First-principles data

Formula  Case  Method  Remark  Result
amorphous SiO2 with 4.1 OH per nm²  reaction [C2H3O2]* + Hf(NO3)4 → NO3* + [C2H3O2]Hf(NO3)3 at a full inhibitor layer of acetic acid (bound by AcOH + OH* → C2H3O2* + H2O; 3.4 per nm²), 1.45 nm² cell, gas at 10 Pa  transition-state theory on r2SCAN+rVV10  not checked against measurements; an unconfirmed saddle; one patch of a glass that a learned potential made; the slab has a lower form; with estimated vibrations  log₁₀ of the net reaction rate per surface site (s⁻¹) at 150 °C, side reactions ignored -9.4; log₁₀ of the net reaction rate per surface site (s⁻¹) at 250 °C, side reactions ignored -7.3; log₁₀ of the net reaction rate per surface site (s⁻¹) at 350 °C, side reactions ignored -6.7
non-crystalline Al2O3 with 7.2 surface OH groups per square nanometer  reaction O-H* + HBpin → O-B(pin)* + H2 (HBpin = pinacolborane), 1.11 nm² periodic slab, gas held at 10 Pa  transition-state theory on ωB97M-V//r2SCAN+rVV10  r2SCAN+rVV10 missed its lab check on sticking probabilities; a higher saddle may lie on the way; includes a surface proton's move; one patch of a glass that a learned potential made; other bonds change too; the slab has a lower form  log₁₀ of the net reaction rate per surface site (s⁻¹) at 150 °C, side reactions ignored 1.1; log₁₀ of the net reaction rate per surface site (s⁻¹) at 250 °C, side reactions ignored 1.4; log₁₀ of the net reaction rate per surface site (s⁻¹) at 350 °C, side reactions ignored 0.9; log₁₀ of the net reaction rate per surface site (s⁻¹) at 450 °C, side reactions ignored 0.6
bare TiN(100)  reaction [C4H12NSi]* + Mo(NtBu)2(NMe2)2 → NMe2* + [C4H12NSi]Mo(NtBu)2(NMe2)* (Mo(NtBu)2(NMe2)2 = bis(tert-butylimido)bis(dimethylamido)molybdenum) at a full inhibitor layer of bis(dimethylamino)dimethylsilane (bound by SiMe2(NMe2)2 → SiC4H12N* + C2H6N*; 1.1 per nm²), 1.78 nm² cell, gas at 10 Pa  transition-state theory on r2SCAN+rVV10  not checked against measurements; its electronic state is in doubt; other bonds change too; the product can fall back, so it assumes a further step that takes 1 s; with estimated vibrations  log₁₀ of the net reaction rate per surface site (s⁻¹) at 150 °C, side reactions ignored -30.9; log₁₀ of the net reaction rate per surface site (s⁻¹) at 250 °C, side reactions ignored -28.6; log₁₀ of the net reaction rate per surface site (s⁻¹) at 350 °C, side reactions ignored -27.0
amorphous Si3N4 surface with 4.3 NH2 nm⁻² and 4.3 NH nm⁻²  reaction [C5H7O2]* + MoCp2H2 → H* + [C5H7O2]MoH(C5H5)2 (MoCp2H2 = bis(cyclopentadienyl)dihydridomolybdenum) at a full inhibitor layer of acetylacetone (enol) (bound by Hacac + NH2* → C5H7O2* + NH3; 3.4 per nm²), less one molecule per cell,, 1.16 nm² periodic slab, gas held at 10 Pa  transition-state theory on r2SCAN+rVV10  not checked against measurements; a higher saddle may lie on the way; a spectator ligand has slipped on or left its metal; an unconfirmed saddle; its edge-sharing tetrahedra may be unusually reactive; one patch of a glass that a learned potential made; the separated products may be too high; the slab has a lower form; with estimated vibrations  log₁₀ of the net reaction rate per surface site (s⁻¹) at 150 °C, side reactions ignored -48.5; log₁₀ of the net reaction rate per surface site (s⁻¹) at 250 °C, side reactions ignored -39.5; log₁₀ of the net reaction rate per surface site (s⁻¹) at 350 °C, side reactions ignored -33.4
bare ruthenium(0001)  reaction Ru(tmm)(CO)3 → Ru(tmm)(CO)2* + CO* (Ru(tmm)(CO)3 = tricarbonyl(trimethylenemethane)ruthenium) at a full inhibitor layer of methanethiol (bound by MeSH → CH3S* + ½ H2; 6.3 per nm²), less one molecule per cell,, 1.57 nm² periodic slab, gas held at 10 Pa  transition-state theory on rev-vdW-DF2//r2SCAN+rVV10  not checked against measurements; a spectator ligand has slipped on or left its metal; from a constrained structure, not a true saddle; the inhibitors move aside, over an unknown barrier; the top may be a constrained point on the way into the layer; with estimated vibrations  log₁₀ of the net reaction rate per surface site (s⁻¹) at 150 °C, side reactions ignored -13.9; log₁₀ of the net reaction rate per surface site (s⁻¹) at 250 °C, side reactions ignored -11.5; log₁₀ of the net reaction rate per surface site (s⁻¹) at 350 °C, side reactions ignored -9.9
bare molybdenum(110)  reaction Mo-[C3H7Si]* + MoO2Cl2 → Mo-MoOCl2(O[C3H7Si])* at a full inhibitor layer of trichloro(propyl)silane (bound by Si(nPr)Cl3 → SiC3H7* + 3 Cl*; 2.0 per nm²), 1.54 nm² periodic slab, gas held at 10 Pa  transition-state theory on optB88-vdW//r2SCAN+rVV10  not checked against measurements; from a constrained structure, not a true saddle; the product can fall back, so it assumes a further step that takes 1 s; the top may be a constrained point on the way into the layer; with estimated vibrations  log₁₀ of the net reaction rate per surface site (s⁻¹) at 250 °C, side reactions ignored -2.5; log₁₀ of the net reaction rate per surface site (s⁻¹) at 400 °C, side reactions ignored -5.2; log₁₀ of the net reaction rate per surface site (s⁻¹) at 550 °C, side reactions ignored -6.8
bare Cu(111)  reaction [C2H3O2]* + MoCl5 → Cl* + [C2H3O2]MoCl4* at a full inhibitor layer of acetic acid (bound by AcOH → C2H3O2* + ½ H2; 6.7 per nm²), 1.48 nm² cell, gas at 10 Pa  transition-state theory on r2SCAN+rVV10  not checked against measurements; a higher saddle may lie on the way; an unconfirmed saddle; the adsorbed precursor is ionized, so this holds only at about one per cell; the product can fall back, so it assumes a further step that takes 1 s; with estimated vibrations  log₁₀ of the net reaction rate per surface site (s⁻¹) at 250 °C, side reactions ignored -2.6; log₁₀ of the net reaction rate per surface site (s⁻¹) at 400 °C, side reactions ignored -5.0; log₁₀ of the net reaction rate per surface site (s⁻¹) at 550 °C, side reactions ignored -6.5
amorphous TiO2 with 4.1 OH per nm²  reaction O-H* + Hf(MeCp)2Me2 → O-Hf(MeCp)2Me* + CH4 (Hf(MeCp)2Me2 = dimethylbis(methylcyclopentadienyl)hafnium), 1.46 nm² cell, gas at 10 Pa  transition-state theory on optB88-vdW//r2SCAN+rVV10  r2SCAN+rVV10 missed its lab check on sticking probabilities; one patch of a glass that a learned potential made  log₁₀ of the net reaction rate per surface site (s⁻¹) at 150 °C, side reactions ignored 4.1; log₁₀ of the net reaction rate per surface site (s⁻¹) at 250 °C, side reactions ignored 4.1; log₁₀ of the net reaction rate per surface site (s⁻¹) at 350 °C, side reactions ignored 4.0; log₁₀ of the net reaction rate per surface site (s⁻¹) at 450 °C, side reactions ignored 4.0
amorphous HfO2 with 6.7 OH per nm²  reaction O-H* + HfCp2Cl2 → O-Hf(C5H5)2Cl* + HCl (HfCp2Cl2 = dichlorobis(cyclopentadienyl)hafnium), 1.19 nm² cell, gas at 10 Pa  transition-state theory on optB88-vdW//r2SCAN+rVV10  r2SCAN+rVV10 missed its lab check on sticking probabilities; one patch of a glass that a learned potential made  log₁₀ of the net reaction rate per surface site (s⁻¹) at 150 °C, side reactions ignored 3.5; log₁₀ of the net reaction rate per surface site (s⁻¹) at 250 °C, side reactions ignored 4.0; log₁₀ of the net reaction rate per surface site (s⁻¹) at 350 °C, side reactions ignored 4.0; log₁₀ of the net reaction rate per surface site (s⁻¹) at 450 °C, side reactions ignored 3.8
bare tungsten(110)  reaction Ru(EtCp)2 → Ru(EtCp)* + EtCp* (Ru(EtCp)2 = bis(ethylcyclopentadienyl)ruthenium) at a full inhibitor layer of trimethoxy(propyl)silane (bound by Si(nPr)(OMe)3 → SiC5H13O2* + CH2O* + ½ H2; 2.0 per nm²), 1.48 nm² periodic slab, gas held at 10 Pa  transition-state theory on r2SCAN+rVV10  not checked against measurements; a structure isn't fully relaxed; from a constrained structure, not a true saddle; includes a rearrangement of the surface; the final products' energy is unknown; the inhibitors move aside, over an unknown barrier; with estimated vibrations  log₁₀ of the net reaction rate per surface site (s⁻¹) at 150 °C, side reactions ignored -39.5; log₁₀ of the net reaction rate per surface site (s⁻¹) at 250 °C, side reactions ignored -32.3; log₁₀ of the net reaction rate per surface site (s⁻¹) at 350 °C, side reactions ignored -27.4
non-crystalline Ta2O5 with 4.7 surface OH groups per square nanometer  reaction HfI4 → HfI3* + I*, 1.27 nm² periodic slab, gas held at 10 Pa  transition-state theory on ωB97M-V//r2SCAN+rVV10  r2SCAN+rVV10 missed its lab check on sticking probabilities; a lower path may exist; includes a surface proton's move; one patch of a glass that a learned potential made; the product can fall back, so it assumes a further step that takes 1 s; the saddle covers only part of the step; the slab has a lower form; with estimated vibrations  log₁₀ of the net reaction rate per surface site (s⁻¹) at 150 °C, side reactions ignored -5.5; log₁₀ of the net reaction rate per surface site (s⁻¹) at 250 °C, side reactions ignored -4.8; log₁₀ of the net reaction rate per surface site (s⁻¹) at 350 °C, side reactions ignored -4.2; log₁₀ of the net reaction rate per surface site (s⁻¹) at 450 °C, side reactions ignored -3.9